Calculations on gaseous ZrI2 (name: zirconium diiodide) with ωB97M-V//ωB97X-D3(BJ) yield a change in the cation's energy on relaxing from the neutral's geometry of -0.24 eV.